Tl2TeO2F4 (C2/m); r²SCAN+rVV10; electron effective mass 0.94 m_0
SrCu2Ga (R-3m); r²SCAN; C11 149 GPa; C12 52.4 GPa; C13 16.8 GPa; C33 97.7 GPa; C44 12.0 GPa; C14 0.1 GPa